Simulation summary

NTi [Fm-3m], Ga solute, chemical-potential range limited by precipitation of the pure elements or by vacancies forming spontaneously, without other compounds as competing phases by optB86b-vdW on r²SCAN geometries (remark: not checked against measurements) → Q_int (equilibrium, Ti-rich, from the most stable site) 8.16 eV, Q_int (equilibrium, N-rich, from the most stable site) 10.67 eV
N5Ta4 [I4/m], W solute, chemical-potential range limited by precipitation of the pure elements or by vacancies forming spontaneously, without other compounds as competing phases by RPBE on r²SCAN geometries (remark: not checked against measurements) → Q_int (equilibrium, Ta-rich, from the most stable site) 5.50 eV, Q_int (equilibrium, N-rich, from the most stable site) 7.27 eV
CMo2 [Pbcn], Be solute, chemical-potential range limited by precipitation of the pure elements or by vacancies forming spontaneously, without other compounds as competing phases by optB86b-vdW on r²SCAN geometries (remark: not checked against measurements) → Q_int (equilibrium, Mo-rich, from the most stable site) 2.32 eV, Q_int (equilibrium, C-rich, from the most stable site) 2.60 eV
NTi2 [P42/mnm], Ir solute, chemical-potential range limited by precipitation of the pure elements or by vacancies forming spontaneously, without other compounds as competing phases by RPBE on r²SCAN geometries (remark: not checked against measurements; a lower, disordered structure isn't counted; this route is in doubt) → Q_int (equilibrium, Ti-rich, from the most stable site) 2.12 eV, Q_int (equilibrium, N-rich, from the most stable site) 3.90 eV
SiTi [Pnma], Cd solute, chemical-potential range limited by precipitation of the pure elements or by vacancies forming spontaneously, without other compounds as competing phases by RPBE on r²SCAN geometries (remark: not checked against measurements) → Q_int (equilibrium, Ti-rich, from the most stable site) 6.61 eV, Q_int (equilibrium, Si-rich, from the most stable site) 5.50 eV
Ni2Si [Pnma], dissolved Mn, rich limits set by the pure elements or spontaneous vacancies, ignoring other compounds by RPBE on r²SCAN geometries (remark: not checked against measurements) → Q_int (equilibrium, Ni-rich, from the most stable site) 4.22 eV, Q_int (equilibrium, Si-rich, from the most stable site) 4.11 eV
CW2 [P-31m], Fe solute, chemical-potential range limited by precipitation of the pure elements or by vacancies forming spontaneously, without other compounds as competing phases by RPBE on r²SCAN geometries (remark: not checked against measurements) → Q_int (equilibrium, W-rich, from the most stable site) 4.37 eV, Q_int (equilibrium, C-rich, from the most stable site) 4.42 eV
MoN [Pnma], Cr solute, chemical-potential range limited by precipitation of the pure elements or by vacancies forming spontaneously, without other compounds as competing phases by optB86b-vdW on r²SCAN geometries (remark: not checked against measurements; the perfect host can distort, which makes this less sure; this route is in doubt) → Q_int (equilibrium, Mo-rich, from the most stable site) 7.74 eV, Q_int (equilibrium, N-rich, from the most stable site) 8.81 eV
B2Hf [P6/mmm], Mn solute, chemical-potential range limited by precipitation of the pure elements or by vacancies forming spontaneously, without other compounds as competing phases by PBEsol on r²SCAN geometries (remark: not checked against measurements; may not be converged with the cell's size; this route is in doubt) → Q_int (equilibrium, Hf-rich, from the most stable site) 6.47 eV, Q_int (equilibrium, B-rich, from the most stable site) 9.71 eV
CoSi2 [Fm-3m], Zn solute, chemical-potential range limited by precipitation of the pure elements or by vacancies forming spontaneously, without other compounds as competing phases by PBEsol on r²SCAN geometries (remark: not checked against measurements) → Q_int (equilibrium, Co-rich, from the most stable site) 3.64 eV, Q_int (equilibrium, Si-rich, from the most stable site) 3.70 eV
NTa [P-6m2], Au solute, chemical-potential range limited by precipitation of the pure elements or by vacancies forming spontaneously, without other compounds as competing phases by PBEsol on r²SCAN geometries (remark: not checked against measurements) → Q_int (equilibrium, Ta-rich, from the most stable site) 10.91 eV, Q_int (equilibrium, N-rich, from the most stable site) 13.58 eV
Pd2Si [P-62m], In solute, chemical-potential range limited by precipitation of the pure elements or by vacancies forming spontaneously, without other compounds as competing phases by DFT-r2SCAN (remark: not checked against measurements) → Q_int (equilibrium, Pd-rich, from the most stable site) 4.89 eV, Q_int (equilibrium, Si-rich, from the most stable site) 3.06 eV